Crystal	Symmetry	Functional	K0 [GPa]
YScGe	I4/mmm	PBE	72